First-principles data

[DFT-r2SCAN] V3Se4 [C2/m], dilute Cu solute (remark: it replaces V; with a chemical potential of -1.92 eV for the replaced atom): solution energy relative to the elemental solute = 0.22 eV
[DFT-r2SCAN] L12 Mn3Ge [Pm-3m], dilute Hf solute (remark: it replaces Mn; with a chemical potential of -0.05 eV for the replaced atom): solution energy relative to the elemental solute = -0.05 eV
[DFT-r2SCAN] ScB12 [#225], Si at infinite dilution (remark: it replaces B; with a chemical potential of -0.02 eV for the replaced atom): solution energy relative to the elemental solute = 1.41 eV
[DFT-r2SCAN] HfMoN2 [#62], V at infinite dilution (remark: it replaces Mo; with a chemical potential of 0.0 eV for the replaced atom): solution energy relative to the elemental solute = -1.65 eV
[DFT-r2SCAN] alpha-Ta2C [P-3m1], dilute Nb solute on Ta's site (remark: with a chemical potential of -0.64 eV for the replaced atom): solution energy relative to the elemental solute = -0.47 eV
[DFT-r2SCAN] D019 WCo3 [P63/mmc], dilute Hf solute (remark: it replaces W; with a chemical potential of 0.0 eV for the replaced atom): solution energy relative to the elemental solute = -0.63 eV
[DFT-r2SCAN] NiPdSi2 [#11], Ti at infinite dilution (remark: it replaces Ni; with a chemical potential of -0.87 eV for the replaced atom): solution energy relative to the elemental solute = -0.18 eV
[DFT-r2SCAN] CoNi3Si4 [#11], As at infinite dilution (remark: it replaces Si; with a chemical potential of -0.31 eV for the replaced atom): solution energy relative to the elemental solute = 0.30 eV